DFT results

the reaction Co(Me-amd)* → Co(CH3NC(CH3)NCH2)* + H* on Al/Co-terminated CoAl(110) (Me-amd: N,N'-dimethylacetamidinate) was studied in r²SCAN+rVV10//rev-vdW-DF2 (remark: the same calculation in rev-vdW-DF2 missed its lab check; the energy of spin polarization is rev-vdW-DF2's; the slab's lower magnetic state isn't used), where its E$_{TS}$ − E$_{IS}$, with the adsorbed reactant as initial state equals 0.25 eV. Within BEEF-vdW + harmonic transition-state theory on rescaled rev-vdW-DF2 geometries and vibrations, outward O diffusion at Rh(111) (1.8 O atoms/nm², from its most stable site 2.15 to 4.3 Å deep to that up to 2.15 Å deep) is found to have a log₁₀[k(200 °C)/s⁻¹] of -4.1, a log₁₀[k(300 °C)/s⁻¹] of -1.0 and a log₁₀[k(400 °C)/s⁻¹] of 1.1. The reaction SiMe2Cl2 → C2H5Cl2Si* + H* (by C-H scission; SiMe2Cl2 = dichlorodimethylsilane) on clean (0001) facet of Ru (1.01 nm² cell, gas at 10 Pa) was studied in transition-state theory on r²SCAN+rVV10 (remark: this method missed its lab check on sticking probabilities), where its activation energy for reaction out of the adsorbed state from the Arrhenius equation at 250 °C equals 0.31 eV, its log10(ν / s⁻¹) of the reaction out of the adsorbed state at 250 °C equals 12.0, its lg(k/s⁻¹) for the reaction starting from the adsorbed state, 250 °C equals 9.0, its log10 of the backward rate constant (s⁻¹) at 250 °C equals 3.4 and its log10 of the reaction probability per impingement at T = 250 °C equals -0.1. tetragonal (P42/nmc) Hf0.5Zr0.5O2 with uncompensated vacancies on 1.56% of the O sites (clamped to the polar phase's (001) plane at -2% biaxial strain, in its own lowest orientation, one quasi-random Hf16Zr16O63 cell) was studied in HSE06 on r²SCAN+rVV10 geometries (remark: not checked against measurements), where its computed E$_{gap}$ (counting any defect levels) equals 2.3 eV. an isolated Zn⁰–I⁰ atom pair (lowest electronic state found, head-on collision, by centre-of-mass energy) was studied in scalar-relativistic CCSD(T) (remark: not checked against measurements), where its minimum approach distance at an energy of 1 eV equals 1.966 Å, its minimum approach distance at an energy of 3 eV equals 1.846 Å, its minimum approach distance at an energy of 10 eV equals 1.635 Å, its minimum approach distance at an energy of 30 eV equals 1.392 Å, its minimum approach distance at an energy of 100 eV equals 1.115 Å and its minimum approach distance at an energy of 300 eV equals 0.885 Å. Within r²SCAN on r²SCAN+rVV10 geometries, reacted SF6 (split into F3S (on O) and 3 × F (on Mo)) on p(2×1)-O/Mo(110) (0.5 ML, threefold hollow) (coverage 0.89 per nm²) (remark: other products may be lower) is found to have an adsorbate-modified work function of 5.15 eV. Within r²SCAN, a Zn atom (bonded to 3 O and 1 H; to 4 O without the defect; 1.72 Å from the defect) at an O vacancy holding two H (charge 0; as two H on metals; the missing O was bonded to 1 Ga and 3 Zn; nearest metals Zn at 2.0 Å, Zn at 2.1 Å, Ga at 2.6 Å, Zn at 2.8 Å and Zn at 3.3 Å) in amorphous indium gallium zinc oxide with an atomic ratio of In:Ga:Zn = 1:3:6 (remark: such values missed their lab check; a learned potential made the glass) is found to have a C_Q(⁶⁷Zn) of -19.7 MHz and an asymmetry η$_{Q}$ of the quadrupole coupling tensor of 0.52. the gas-phase reaction Hf(NMe2)4 + H2S → Hf(NMe2)3(SH) + HNMe2 was studied in transition-state theory on ωB97M(2)//PBE0-D3(BJ) (remark: not checked against measurements; the reactants first form a complex; the barrier from the reactants' complex may be much higher), where its decadic logarithm of the rate per molecule (s⁻¹) at T = 200 °C with 100 Pa of the co-reactant equals 1.7, its decadic logarithm of the rate per molecule (s⁻¹) at T = 300 °C with 100 Pa of the co-reactant equals 1.8 and its decadic logarithm of the rate per molecule (s⁻¹) at T = 400 °C with 100 Pa of the co-reactant equals 1.9. Ruddlesden-Popper Ca2ZrO4 ((001) film at -2% biaxial strain, space group Pbca) was studied in r²SCAN+rVV10 (remark: not checked against measurements), where its average bond length d$_{av}$ of Ca equals 2.335 Å, its min. Ca bond length equals 2.250 Å, its ECoN(Ca) equals 5, its maximum displacement d$_{max}$ of Ca from its ideal site equals 0.33 Å, its average bond length d$_{av}$ of Zr equals 2.086 Å and its min. Zr bond length equals 2.078 Å. Within r²SCAN+rVV10, a single Mg adatom on Co(0001) (remark: this method missed its lab check on metal adatoms) is found to have an adsorption energy relative to the free atom (negative = bound) of -2.339 eV. trisilylamine adsorbed on TiN(111), with a full layer of NH in the places of the next N (coverage 1.08 per nm², intact) was studied in rev-vdW-DF2 (remark: not checked against measurements; an idealized termination), where its energy of adsorption, negative when adsorption is favorable equals -0.48 eV. Within RPBE, F$_{2}$(ads) on clean Pt(111) (coverage 0.94 per nm², reacted: split into 2 × F (on Pt), 1 F-F bond opened) is found to have a shortest bond length between an F atom of the adsorbate and an Pt atom of the surface of 1.98 Å.